Computed values

With LDA, we obtain for the WHfO₄ (100) surface in P1̄ (5.0 Å film) a computed band gap of 0.35 eV.